Simulation summary

Within HISS, an O vacancy near the interface of amorphous HfO2 on amorphous InGa3Zn2O8 (4.0 Å into the amorphous InGa3Zn2O8 from interface 2, at a site bonded to 1 Ga + 3 In) (remark: one site in one model; shallow levels aren't counted; includes a wider rearrangement of the stack; a lower structure may be missing) is found to have a lowest-formation-energy charge state with the Fermi level at the valence band edge of amorphous InGa3Zn2O8 of 2 e and a stable charge state with the Fermi level at the conduction band minimum of a-InGa3Zn2O8 of 0.00 e. V_O with added N near the a-Al2O3/a-InGa3Zn2O8 interface (4.9 Å into the a-InGa3Zn2O8 from interface 1) was studied in TASK (remark: one site in one model; shallow levels aren't counted; includes a wider rearrangement of the stack), where its lowest-formation-energy charge state with the Fermi level at the valence band edge of amorphous InGa3Zn2O8 equals 3 e and its stable charge state with the Fermi level at the conduction band minimum of a-InGa3Zn2O8 equals -1 e.